First-principles data

[WC] B2 AgCd, biaxial ε_∥ = +1.5%, (001) plane: calculated E_g = 0.0 eV [expt.: unstrained AgCd (Pm-3m): band gap = 0 eV (metallic, no gap)]
[SCAN+rVV10] CaHF (P4222): calculated E_g = 3.7 eV